Q: What does PBEsol+SOC give for the (100) surface of HoNi₂Ge₂ in #139 (4.0 Å thin film) (remark: not the ground state; doubtful)?
A: The vacuum work function is 4.25 eV.

Task: estimate the DFT-HSE06 result for a (110) thin film of AuBi (thickness ≈ 10 Å, Cu substituted for the outermost Au).
Answer: vacuum work function 4.22 eV

Task: estimate the DFT-PBEsol result for the (112̄0) surface of NiAs-type cobalt monoantimonide in #194 (9.6 Å thin film).
Answer: vacuum work function 4.76 eV

Task: estimate the DFT (LDA) result for the (110) surface of VPtGa in I4mm (9.8 Å film).
Answer: vacuum work function 4.76 eV